## (101) surface of α-cristobalite SiO₂ with 4.9 Q³ silanols/nm², band of the antisymmetric Al-Cl stretch of Cl bonded to Al (mixed with the Al-O stretch of OH bonded to Al and Si; one mode per cell) at the reacting site after the step O-SiMe3* + AlCl3 → O-AlCl2* + SiMe3Cl (earlier: SiMe3(NMe2) binds at O-H and loses NMe2 as HNMe2), supercell cross-section 1.6 nm²
rev-vdW-DF2 results
remark: not checked against measurements; the product may have lower forms; less sure, as it couples to atoms that were held
infrared intensity (per cell, field normal to the surface): 0.2 km/mol

## OH-covered monoclinic HfO₂(1̄11) (2.3 terminal OH nm⁻², 2.3 bridging OH nm⁻²), band of the O-H stretch of OH bonded to two Hf (one mode per cell) at the reacting site after the step O-H* + RuCp2 → O-Ru(C5H5)* + CpH, supercell cross-section 1.3 nm²
DFT-PBEsol results
remark: not checked against measurements; the product may have lower forms; rough, from few k-points
infrared intensity (per cell, summed over both in-plane directions): 20 km/mol

## bare hexagonal La2O3(0001), band of the antisymmetric La-O stretch of O bonded to Hf and three La (one mode per cell) at the reacting site after the step HfCl4 → HfCl3* + Cl*, 1.2 nm² cell
rev-vdW-DF2 results
remark: not checked against measurements; other bonds also changed, which the equation doesn't show; the product may have lower forms; less sure, as it couples to atoms that were held
infrared intensity (per cell, field normal to the surface): 4.8 km/mol

## otherwise hydrogen-saturated 2×1 silicon (001) surface, band of the antisymmetric deformation of GeH3 bonded to Si (mixed with the antisymmetric deformation of GeH3 bonded to Ge; 2 modes per cell) at the reacting site after the step Ge2H6(g) → GeH3* + GeH3* (at the two atoms of one dimer (bare Si and bare Ge)), supercell cross-section 2.4 nm²
r2SCAN+rVV10 results
remark: not checked against measurements; the product may have lower forms
infrared intensity (per cell, field normal to the surface): 2.0 km/mol

## bare Mo(110), band of the antisymmetric C-H stretch of CH3 bonded to Mo and Si (2 modes per cell) at the reacting site after the step SiHMe3 → SiMe3* + H*, 1.1 nm² cell
DFT-PBEsol results
remark: not checked against measurements; the product may have lower forms
infrared intensity (per cell, field normal to the surface): 0.0 km/mol

## W(110) with no preadsorbed species, band of the W-C stretch of CH bonded to two C and W (mixed with the skeletal bend at CH bonded to two C and two W; skeletal bend at CH bonded to two C and W; the lower in wavenumber of 2 such; one mode per cell) at the reacting site after the step aniline → NHPh* + H* (aniline dissociates at a bond to H), supercell cross-section 1.1 nm²
DFT-PBEsol results
remark: not checked against measurements; the product may have lower forms
infrared intensity (per cell, field normal to the surface): 0.0 km/mol

## Ru(0001) with no preadsorbed species, band of the antisymmetric deformation of CH3 bonded to Si (the lower in wavenumber of 2 such; one mode per cell) at the reacting site after the step SiMe3* → SiMe2* + Me* (earlier: SiMe3(NMe2) dissociates at its bond to NMe2), supercell cross-section 1.0 nm²
r2SCAN+rVV10 results
remark: not checked against measurements; the product may have lower forms
infrared intensity (per cell, field normal to the surface): 0.1 km/mol

## amorphous InGaZnO₄ slab bearing 6.9 OH per square nanometer of surface, band of the rock of CH2 bonded to C and N (mixed with the rock of CH3 bonded to C; the higher in wavenumber of 2 such; one mode per cell) at the reacting site before the step O-H* + O-SiH2(NEt2)* → (O)2SiH2* + HNEt2 (earlier: SiH2(NEt2)2 binds at O-H and loses NEt2 as HNEt2), supercell cross-section 1.2 nm²
rev-vdW-DF2 results
remark: not checked against measurements; one small patch, and a learned potential made the glass
infrared intensity (per cell, field normal to the surface): 1.9 km/mol

## Ag(111) with no preadsorbed species, band of the rock of CH3 bonded to N (the 2nd highest in wavenumber of 3 such; 2 modes per cell) at the reacting site after the step SiMe3(NMe2) → SiMe3* + NMe2*, supercell cross-section 1.2 nm²
DFT-PBEsol results
remark: not checked against measurements; the product may have lower forms
infrared intensity (per cell, field normal to the surface): 0.1 km/mol

## Ir(111) with no preadsorbed species, band of the bend of IrH bonded to 9 Ir (the lower in wavenumber of 2 such; one mode per cell) at the reacting site before the step Et* + H* → C2H6 (earlier: C2H6 dissociates at a bond to H), supercell cross-section 1.0 nm²
DFT-PBEsol results
remark: not checked against measurements
infrared intensity (per cell, field normal to the surface): 0.0 km/mol

## NH₂/NH-terminated β-Si₃N₄(0001) (6.0 NH₂ nm⁻², 6.0 NH nm⁻²), band of the antisymmetric N-H stretch of NH2 bonded to Si (one mode per cell) at the reacting site before the step N-HfCl3* + N2H4 → N-HfCl2(NHNH2)* + HCl (earlier: HfCl4 binds at N-H and loses Cl as HCl), supercell cross-section 1.5 nm²
DFT-PBEsol results
remark: not checked against measurements
infrared intensity (per cell, field normal to the surface): 2.6 km/mol

## AlN(101̄0) fully covered with Al–OH and N–H groups (one adsorbate per top-layer Al or N), band of the C-H stretch of CH3 bonded to N (the highest in wavenumber of 3 such; one mode per cell) at the reacting site after the step O-H* + Hf(NMe2)4 → O-Hf(NMe2)3* + HNMe2, supercell cross-section 0.9 nm²
DFT-PBEsol results
remark: not checked against measurements; the product may have lower forms; rough, from few k-points
infrared intensity (per cell, summed over both in-plane directions): 42 km/mol